Simulation summary

antipolar orthorhombic HfO2 (Pbca) with 12.5% of the cations replaced by Gd and 6.25% of the anions by F, σ = 0, single SQS configuration, Hf28Gd4O60F4 by r2SCAN (remark: not checked against measurements) => energy difference from the polar Pca2_1 phase, E − E(Pca2_1) -11.8 meV per formula unit
tetragonal P42/nmc Hf0.25Zr0.75O2 with Sr substituting 6.25% of the cation sites and charge-compensating vacancies on 3.12% of the O sites, σ = 0, single SQS configuration, Zr23Hf7Sr2O62 by HSE06 on r2SCAN+rVV10 geometries (remark: the same calculation in r2SCAN+rVV10 missed its lab check; the tetragonal cell is distorted, and is tetragonal only on average; nearer to cubic than to tetragonal) => energy difference from the polar Pca2_1 phase, E − E(Pca2_1) -27.3 meV per formula unit
monoclinic (P21/c) Hf0.5Zr0.5O2 with Mg on 3.12% of the cation sites and W on 3.12% of the cation sites, stress-free, one quasi-random Hf15Zr15MgWO64 cell by HSE06 on r2SCAN+rVV10 geometries (remark: not checked against measurements) => energy difference from the polar Pca2_1 phase, E − E(Pca2_1) -62.2 meV per formula unit
(Al,W)-codoped Hf0.5Zr0.5O2 in the non-polar Pbcn phase, with Al on 12.5% and W on 6.25% of cation sites, σ = 0, single SQS configuration, Hf13Zr13Al4W2O64 by r2SCAN+rVV10 (remark: not checked against measurements) => energy difference from the polar Pca2_1 phase, E − E(Pca2_1) -4.4 meV per formula unit
monoclinic (P21/c) ZrO2 with Eu on 12.5% of the cation sites and compensating vacancies on 3.12% of the O sites, stress-free, one quasi-random Zr28Eu4O62 cell by LDA (remark: not checked against measurements; a more distorted form of the stress-free polar phase is lower) => energy difference from the polar Pca2_1 phase, E − E(Pca2_1) -25.2 meV per formula unit
Pr-doped m-HfO2 (P21/c), 6.25 cat% Pr, with 1.56% compensating O vacancies, σ = 0, single SQS configuration, Hf30Pr2O63 by r2SCAN (remark: not checked against measurements) => energy difference from the polar Pca2_1 phase, E − E(Pca2_1) -35.3 meV per formula unit
antipolar orthorhombic (Pbca) ZrO2 with Al on 12.5% of the cation sites and compensating vacancies on 3.12% of the O sites, with the dopants clustered on neighbouring sites, stress-free, Zr28Al4O62 cell by LDA (remark: not checked against measurements) => energy difference from the polar Pca2_1 phase, E − E(Pca2_1) -6.1 meV per formula unit
tetragonal P42/nmc Hf0.5Zr0.5O2 with Pr substituting 6.25% of the cation sites and charge-compensating vacancies on 1.56% of the O sites, σ = 0, single SQS configuration, Hf15Zr15Pr2O63 by PBEsol (remark: the same calculation in r2SCAN+rVV10 missed its lab check; the tetragonal cell is distorted, and is tetragonal only on average) => energy difference from the polar Pca2_1 phase, E − E(Pca2_1) 16.8 meV per formula unit